First-principles data

| Formula | Space group | Functional | Lowest q = 0 optical phonon frequency ν_opt (minus sign if imaginary) [cm⁻¹] |
|---|---|---|---|
| CaCu2Si | P63/mmc, hexagonal | DFT-PBEsol | 60.55 |
| ScCuSnSe2Te | Cmcm, orthorhombic | DFT-PBEsol | 14.35 |